Simulation summary

Q: What does revPBE give for Hf2Zr2TaNbN6 (C2) (remark: doubtful: it includes the strain energy of another functional's geometry)?
A: The ΔH_mix relative to HfZrNbN3 (Imm2) and HfZrTaN3 (Imm2) is -3.206 meV per atom.